SG4 gives a neutral Ti vacancy in W5Ta2Ti (space group I4/mmm, #139) (supercell of 32 atoms) a near-Fermi-level density of states (DOS, window half-width ≈ 0.4 eV) of 0.776 states/eV per atom.
mBEEF gives neutral Se on the Au site in Au2NaKSe2 (space group Amm2, #38) (supercell of 24 atoms) a total spin magnetic moment of the cell of 1 μB and a maximum local spin moment of 0.211 μB.
HSE06 gives neutral interstitial La in InZn3Pd4La2 (space group P-4m2, #115) (30-atom cell, chemical potentials of the pure elements) (remark: doubtful: it includes the strain energy of another functional's geometry) a formation energy of 3.38 eV.
HSE06 predicts that the (001) facet of MoLuO4Cl (space group P-1, #2) (film thickness 13.0 Å) has a computed band gap of 3.79 eV.